{"compound": "In1 Sc1", "space_group": "P4/mmm", "method": "HSE", "DOS near E_F (about ±0.2 eV) [states/eV per atom]": 0.545}
{"compound": "Hf1 O6 Ta1 V1", "space_group": "P4_2nm", "method": "r²SCAN", "volume [Å³/atom]": 12}
{"compound": "Co2Zn2Ge", "space_group": "P-3m1", "system": "-1.6% uniaxial strain along [11-20]", "method": "HSE", "minimum optical phonon frequency ω_min at the Γ point (imaginary modes negative) [cm^-1]": 118.3}
{"compound": "KNaSbH", "space_group": "P3m1", "method": "HISS", "volume [Å³/atom]": 29}